Computed values

dried amorphous SiO2 substrate with exposed, strained silicon sites and 1.4 × 10¹⁴ free OH groups per cm², N atom (bonded to 2 C and Si; one of 2 alike) of intact adsorbed SiH(NMe2)3, at a coverage of 0.69/nm²
functional: r2SCAN+rVV10
remark: one small patch, and a learned potential made the glass; the surface is metastable, as it has a lower form; at best metastable, as a reacted form is lower
shortest bond length N-C: 1.44 Å
longest bond length N-C: 1.46 Å
bond length N-Si: 1.69 Å
height above the adsorbate-free surface's top heavy atom: 0.1 Å

monoclinic HfO2 (P21/c), Zr on Hf's site next to interstitial Cu, charge +2, spin 1/2, about C1 symmetry, nucleus: O with 1 Cu at 1.90 Å and 3 Hf at 2.14 to 2.20 Å, 1.9 Å from the atom with the most spin, the lower in isotropic coupling's size of 2 such
functional: r2SCAN on HSE06 geometries
remark: in a test radical the isotropic part was over 25% off the all-electron value
isotropic ¹⁷O hyperfine coupling a: -36.0 MHz
axial ¹⁷O hyperfine coupling b (A∥ = a + 2b): -18.6 MHz

aqueous [Ce(C2H4NO2)3(H2O)3], tricapped trigonal prismatic, doublet, ligand bound by 3 amine N and 3 carboxyl O; ligand, in any protonation state: glycinate
functional: B3LYP-D4/C-PCM with no outer waters
O-H bond length of the most positive H: 0.970 Å
zero-point energy: 730.9 kJ/mol
coordination number of Ce: 9

bare (010)-oriented β-Ga2O3 surface, surface O atom (bonded to 2 Ga, and to Mo of the adsorbate; 0.2 Å above the adsorbate-free surface's top heavy atom) beside reacted MoO2Cl2 (split into ClMoO2 (on Ga and O) and Cl (on Ga)), at a coverage of 0.73/nm²
functional: PBEsol ΔSCF on r2SCAN+rVV10 geometries
remark: its lab check passed, but had no case like this; the surface is metastable, as it has a lower form; other products may be lower
core-level O 1s binding energy (from the vacuum level of the adsorbate-free surface, calibrated to one measured line): 537.30 eV
core-level O 1s binding-energy shift (relative to the substrate's own line): 0.88 eV

single Al atom adsorbed at the B step edge (triangular microfacet) of Hf(0001)
functional: transition-state theory on PBEsol
remark: the same calculation in r2SCAN+rVV10 missed its lab check on barriers; the prefactor is assumed, and may be tenfold off
rate per path of descending the step by exchange (25 °C): 1.2e+10 s⁻¹
rate per path of descending the step by exchange (100 °C): 4e+10 s⁻¹
rate per path of descending the step by exchange (250 °C): 1.6e+11 s⁻¹

rhombohedral AlLaO3, vanadium-for-Al substitution, charge-state-specific ground-state geometry
functional: r2SCAN
remark: not checked against measurements
transition level above valence band (+1/0): 2.29 eV

MoS2, knocked-on sulfur atom, polytype 2H, knock-on atom with 3 bonds to Mo, 150-atom box at 0 K, r2SCAN+rVV10 cell parameters, knock-on direction roughly 3° from [10-10] and 65° away from heading toward a bonded neighbor, Mo atom 3.7 Å ahead lying 1.4 Å off the launch axis, initial kinetic energy 15.7 eV, one simulation
functional: RPBE on r2SCAN geometries
remark: not checked against measurements
energy stored in the relaxed damage: 5.85 eV

rupture of the silicon–oxygen bond of the low-k organosilicate model compound Si(CH3)F2-OSiH3 by the OH⁻ anion in an aqueous medium, 1 M etchant, 3 more waters treated explicitly, associative channel
functional: LC-ωPBE-D3(BJ)/SMD//B3LYP-D4
remark: this method missed its lab check
Gibbs energy of the reactant complex relative to the separated reactants (25 °C): 38.8 kJ/mol
Gibbs energy of the first transition state relative to the separated reactants (Si-O forms and H transfer, 25 °C): 44.6 kJ/mol
Gibbs energy of the intermediate relative to the separated reactants (adduct, 25 °C): -24.9 kJ/mol
Gibbs energy of the second transition state relative to the separated reactants (Si-O breaks, 25 °C): 28.9 kJ/mol
Gibbs energy of the product complex relative to the separated reactants (25 °C): -10.4 kJ/mol